Calculated properties

According to r²SCAN + SOC, Rb₄H₄Te₂O₁₀·10H₂O in P1̄ has a valence-band spin-splitting energy of 0.00 meV, a valence-band spin-splitting coefficient α of 0.00 eV Å, a SOC-induced conduction-band spin splitting of 0.00 meV and a coefficient α of the linear-in-k spin splitting in the conduction band of 0.00 eV Å.
At the r²SCAN + SOC level, C₃H₅CdCl₃N₂ in C2/c shows a valence-band spin-splitting energy of 0.00 meV, a valence-band spin-splitting coefficient α of 0.00 eV Å, a SOC-induced conduction-band spin splitting of 0.00 meV and a coefficient α of the linear-in-k spin splitting in the conduction band of 0.00 eV Å.
According to r²SCAN + SOC, Rb₂AgI₃ in Pnma has a valence-band spin-splitting energy of 0.00 meV, a valence-band spin-splitting coefficient α of 0.00 eV Å, a SOC-induced conduction-band spin splitting of 0.00 meV and a coefficient α of the linear-in-k spin splitting in the conduction band of 0.00 eV Å.
At the r²SCAN + SOC level, C₈H₁₇N₃O₅ in P2₁ shows a valence-band spin-splitting energy of 5 meV and a SOC-induced conduction-band spin splitting of 0.00 meV.
At the r²SCAN + SOC level, LaCdB5O10 in P21/c shows a valence-band spin-splitting energy of 0.00 meV, a valence-band spin-splitting coefficient α of 0.00 eV Å, a SOC-induced conduction-band spin splitting of 0.00 meV and a coefficient α of the linear-in-k spin splitting in the conduction band of 0.00 eV Å.
According to r²SCAN + SOC, Sr₂SiS₈O₂₈ in P2₁/c has a valence-band spin-splitting energy of 0.00 meV, a valence-band spin-splitting coefficient α of 0.00 eV Å, a SOC-induced conduction-band spin splitting of 0.00 meV and a coefficient α of the linear-in-k spin splitting in the conduction band of 0.00 eV Å.
According to r²SCAN + SOC, Sr₂In₃PaSe₆ in C2/m has a valence-band spin-splitting energy of 0.00 meV, a valence-band spin-splitting coefficient α of 0.00 eV Å, a SOC-induced conduction-band spin splitting of 0.00 meV and a coefficient α of the linear-in-k spin splitting in the conduction band of 0.00 eV Å.
At the r²SCAN + SOC level, Na₂CdTiO₄ in I4̄ shows a valence-band spin-splitting energy of 0.00 meV and a SOC-induced conduction-band spin splitting of 0.00 meV.